DFT results

rutile TiO2 [P42/mnm], Zn on Ti's site, charge -1, spin 1/2, about Cs symmetry, nucleus: Ti with 6 O at 1.92 to 2.03 Å, 4.52 Å from the atom with the most spin, mean of 2 alike | r2SCAN on HSE06 geometries (remark: this charge is never the stable one; in a test radical the isotropic part was over 25% off the all-electron value) | isotropic HFCC of titanium-47 -0.28 MHz | A_dip(⁴⁷Ti) (A∥ = A_iso + 2A_dip) -0.18 MHz